[HSE06] zinc blende gallium phosphide (space group #216), Ga-site Re (Re_Ga), lowest-energy structure taken separately for each charge (remark: not checked against measurements): relaxation volume (charge 0) = -1.8 Å³, slope of the formation energy with tensile biaxial strain in the (001) plane (charge 0) = 12 meV/%, slope of the formation energy with tensile strain under uniaxial stress along [110] (charge 0) = 6 meV/%
[r2SCAN on HSE06 geometries] C (space group Fd-3m), W on C's site, charge -1, spin 1/2, about D2d symmetry, nucleus: C with 4 C at 1.50 to 1.56 Å, 2.58 Å from the atom with the most spin, mean of 4 alike: net spin on the atom (in its Voronoi cell) = 0.025 electrons
[HSE06 on r2SCAN geometries] silicon (space group #227), silicon interstitial at the 90° Shockley partial, Burgers vector 1/6⟨112⟩, line along ⟨110⟩, glide plane (111), core structure: glide set, with the single-period reconstruction, one defect per 15.4 Å of line (remark: the same calculation in r2SCAN missed its lab check; may include the metastable core's own relaxation): binding energy to the dislocation (positive if they attract, Fermi level 0.1 eV above the valence band) = 1.04 eV, binding energy to the dislocation (positive if they attract, Fermi level 0.98 eV above the valence band) = 2.42 eV
[PBEsol] Sb substituting for Si at the coincidence CoSi₂–Ta interface (Si-terminated CoSi₂(111), bcc Ta(110)), Γ = 1/1.22 atoms/nm², 5:8 interface supercell, twisted by 24.7°, Ta lattice strained 0.5% and -1.5% (remark: the same calculation in r2SCAN missed its lab check; an idealized interface, with no sites tried inside the Ta; the conductor would break within itself first): Rice-Wang change in the work of separation per solute atom (negative if embrittling) (solute on the CoSi2 fracture surface) = -2.24 eV